According to rev-vdW-DF2, MoO2Cl2 on Zn/Mo(110) at an Zn precoverage of 14.3 atoms/nm² (surface cell area 1.12 nm²) has a net Bader charge on the adsorbate of -1.05 e, a work function change on adsorption of 0.44 eV and a highest harmonic wavenumber of the adsorbate of 815 cm-1.